Computed values

An O atom (bonded to 2 In and 1 Ga; 3.35 Å from the defect) at an O vacancy (charge +2; the missing O was bonded to 2 In and 1 Zn; nearest metals In at 1.9 Å, In at 2.3 Å, Zn at 2.4 Å, Ga at 3.4 Å and Ga at 3.5 Å) in amorphous InGaZnO$_4$ (a-InGaZnO$_4$) was studied in r²SCAN (remark: such values missed their lab check; a learned potential made the glass; includes a lasting rearrangement of the glass), where its ¹⁷O quadrupolar coupling constant C_Q equals 4.34 MHz and its quadrupolar asymmetry parameter η$_Q$ equals 0.42.

An O atom (bonded to 2 In and 1 Ga at 1.85 to 2.22 Å) in amorphous In-Ga-Zn-O (In:Ga:Zn = 1:1:2) (melt-quench model no. 6, without defects) was studied in LAK on r2SCAN geometries (remark: such values missed their lab check; a learned potential made the glass), where its ¹⁷O quadrupolar coupling constant C_Q equals 5.51 MHz.

Within LAK on r2SCAN geometries, an O atom (bonded to 3 In and 1 Ga; 3.51 Å from the defect) at an O vacancy holding two H (charge 0; as two H on metals; the missing O was bonded to 3 In and 1 Zn; nearest metals In at 2.1 Å, In at 2.2 Å, Zn at 2.3 Å, In at 3.1 Å and In at 3.2 Å) in amorphous In-Ga-Zn-O (In:Ga:Zn = 10:1:1) (remark: such values missed their lab check; a learned potential made the glass) is found to have a ¹⁷O quadrupolar coupling constant C_Q of -2.00 MHz.

Within r²SCAN, an O atom (bonded to 1 In and 2 Ga; 2.91 Å from the defect) at an O vacancy holding two H (charge 0; as two H on metals; the missing O was bonded to 2 In and 1 Ga; nearest metals Ga at 1.9 Å, In at 2.1 Å, In at 2.2 Å, Ga at 3.6 Å and In at 3.7 Å) in amorphous In-Ga oxide (In:Ga = 1:1) (remark: such values missed their lab check; a learned potential made the glass) is found to have a ¹⁷O quadrupolar coupling constant C_Q of 2.82 MHz and a quadrupolar asymmetry parameter η$_Q$ of 0.10.

An O atom (bonded to 1 Ga and 2 Zn at 1.82 to 2.06 Å) in amorphous In-Ga-Zn-O (In:Ga:Zn = 1:3:2) (melt-quench model no. 1, without defects) was studied in HSE06 on r2SCAN geometries (remark: such values missed their lab check; a learned potential made the glass), where its ¹⁷O quadrupolar coupling constant C_Q equals 5.77 MHz.

Within LAK on r2SCAN geometries, an O atom (bonded to 1 In and 2 Ga; 3.26 Å from the defect) at interstitial H (charge -1; as H on metal; nearest metals Ga at 1.6 Å, In at 2.1 Å, Ga at 2.9 Å, Ga at 3.3 Å and Ga at 3.7 Å) in amorphous In-Ga-Zn-O (In:Ga:Zn = 2:1:1) (remark: such values missed their lab check; a learned potential made the glass; usually not the lowest form at this charge; includes a lasting rearrangement of the glass) is found to have a ¹⁷O quadrupolar coupling constant C_Q of 4.36 MHz.

Within r²SCAN, an O atom (bonded to 1 Ga and 3 Zn at 1.87 to 2.03 Å) in amorphous In-Ga-Zn oxide (In:Ga:Zn = 1:3:6) (defect-free, quenched sample 2) (remark: such values missed their lab check; a learned potential made the glass; the sign means little, as η is near 1) is found to have a ¹⁷O quadrupolar coupling constant C_Q of -1.41 MHz and a quadrupolar asymmetry parameter η$_Q$ of 0.95.

Within LAK on r2SCAN geometries, an O atom (bonded to 2 Ga and 1 Zn; 3.94 Å from the defect) at an O vacancy (charge 0; the missing O was bonded to 2 Ga and 1 Zn; nearest metals Ga at 1.5 Å, Ga at 1.7 Å, Zn at 2.2 Å, Ga at 3.2 Å and Ga at 3.3 Å) in amorphous Ga-Zn oxide (Ga:Zn = 2:1) (remark: such values missed their lab check; a learned potential made the glass) is found to have a ¹⁷O quadrupolar coupling constant C_Q of 4.64 MHz.

Within LAK on r2SCAN geometries, an O atom (bonded to 3 In at 2.11 to 2.15 Å) in amorphous In-Ga-Zn oxide (In:Ga:Zn = 3:1:2) (defect-free, quenched sample 4) (remark: such values missed their lab check; a learned potential made the glass) is found to have a ¹⁷O quadrupolar coupling constant C_Q of 4.76 MHz.

Within r2SCAN with semicore states, an O atom (bonded to 3 Ga at 1.84 to 1.88 Å) in non-crystalline Ga-Zn oxide of metal composition Ga:Zn = 5:1 (melt-quench model no. 2, without defects) (remark: such values missed their lab check; a learned potential made the glass) is found to have a ¹⁷O quadrupolar coupling constant C_Q of 5.13 MHz.

An O atom (bonded to 3 In and 1 Ga; 3.88 Å from the defect) at an O vacancy holding one H (charge -1; as H on metal; the missing O was bonded to 3 In and 1 Ga; nearest metals In at 1.6 Å, In at 1.7 Å, In at 2.5 Å, In at 3.3 Å and In at 3.4 Å) in amorphous In-Ga-Zn-O (In:Ga:Zn = 4:1:1) was studied in HSE06 on r2SCAN geometries (remark: such values missed their lab check; a learned potential made the glass; it may ionize in a larger cell; metals trap two of the electrons, and in HSE06 such forms are almost never as stable as charge +1), where its ¹⁷O quadrupolar coupling constant C_Q equals 4.61 MHz.

Within HSE06 on r2SCAN geometries, an O atom (bonded to 3 In and 1 Zn; 3.67 Å from the defect) at interstitial H (charge +1; as a hydroxyl; nearest metals In at 2.4 Å, Zn at 2.5 Å, In at 2.6 Å, Zn at 2.9 Å and In at 3.2 Å) in non-crystalline In-Zn oxide of metal composition In:Zn = 5:1 (remark: such values missed their lab check; a learned potential made the glass) is found to have a ¹⁷O quadrupolar coupling constant C_Q of 2.83 MHz.

Within HSE06 on r2SCAN geometries, an O atom (bonded to 4 Zn; 3.90 Å from the defect) at an O vacancy (charge 0; the missing O was bonded to 1 In, 1 Ga and 2 Zn; nearest metals Ga at 1.5 Å, In at 2.0 Å, Zn at 2.1 Å, Zn at 2.8 Å and Zn at 2.9 Å) in amorphous In-Ga-Zn-O (In:Ga:Zn = 5:1:6) (remark: such values missed their lab check; a learned potential made the glass) is found to have a ¹⁷O quadrupolar coupling constant C_Q of 2.14 MHz.

Within HSE06 on r2SCAN geometries, an O atom (bonded to 3 Ga; 3.01 Å from the defect) at an O vacancy holding two H (charge 0; as two H on metals; the missing O was bonded to 3 Ga; nearest metals Ga at 1.6 Å, Ga at 1.8 Å, Ga at 2.7 Å, Ga at 2.8 Å and Ga at 3.4 Å) in amorphous Ga$_2$O$_3$ (a-Ga$_2$O$_3$) (remark: such values missed their lab check; a learned potential made the glass) is found to have a ¹⁷O quadrupolar coupling constant C_Q of 4.31 MHz.

Within HSE06 on r2SCAN geometries, an O atom (bonded to 2 In and 1 Ga; 2.83 Å from the defect) at an O vacancy holding one H (charge +1; as H on metal; the missing O was bonded to 3 In and 1 Ga; nearest metals Ga at 2.0 Å, In at 2.3 Å, In at 2.4 Å, In at 2.5 Å and In at 2.9 Å) in amorphous In-Ga-Zn oxide (In:Ga:Zn = 3:1:1) (remark: such values missed their lab check; a learned potential made the glass) is found to have a ¹⁷O quadrupolar coupling constant C_Q of 3.15 MHz.

An O atom (bonded to 1 Ga and 3 Zn; 2.98 Å from the defect) at an O vacancy holding one H (charge -1; as H on metal; the missing O was bonded to 4 Zn; nearest metals Zn at 1.4 Å, Zn at 1.6 Å, Zn at 1.8 Å, Zn at 2.2 Å and Zn at 3.6 Å) in non-crystalline Ga-Zn oxide of metal composition Ga:Zn = 1:5 was studied in LAK on r2SCAN geometries (remark: such values missed their lab check; a learned potential made the glass; metals trap two of the electrons, and in HSE06 such forms are almost never as stable as charge +1), where its ¹⁷O quadrupolar coupling constant C_Q equals -3.29 MHz.

An O atom (bonded to 2 In and 1 Ga; 3.91 Å from the defect) at interstitial H (charge -1; as a hydroxyl; nearest metals In at 2.6 Å, In at 2.6 Å, In at 2.7 Å, Ga at 2.8 Å and In at 2.8 Å) in amorphous In-Ga-Zn-O (In:Ga:Zn = 2:2:1) was studied in LAK on r2SCAN geometries (remark: such values missed their lab check; a learned potential made the glass; it may ionize in a larger cell; metals trap two of the electrons, and in HSE06 such forms are almost never as stable as charge +1), where its ¹⁷O quadrupolar coupling constant C_Q equals 2.54 MHz.

An O atom (bonded to 1 In and 3 Ga; 2.96 Å from the defect) at interstitial H (charge -1; as a hydroxyl; nearest metals Ga at 2.5 Å, In at 2.5 Å, Ga at 2.5 Å, Ga at 2.8 Å and In at 2.9 Å) in non-crystalline In-Ga oxide of metal composition In:Ga = 1:5 was studied in r²SCAN (remark: such values missed their lab check; a learned potential made the glass; metals trap two of the electrons, and in HSE06 such forms are almost never as stable as charge +1), where its ¹⁷O quadrupolar coupling constant C_Q equals -2.20 MHz and its quadrupolar asymmetry parameter η$_Q$ equals 0.75.